Calculated properties

tetragonal Na2SrTeI2 (#139); r²SCAN+rVV10 (remark: or more); electron effective mass in the heaviest direction: 50 mₑ
NaTlBi2Ti2O8 (P21); r²SCAN+rVV10 (remark: or more); electron effective mass in the heaviest direction: 50 mₑ